Simulation summary

When Si:Ga ([Ga] = 2×10¹³ cm⁻³, strain ε = +0.38%) is calculated with VASP (PBEsol), the binding energy is 42.0 meV and the rms radial extent is 2.58 nm.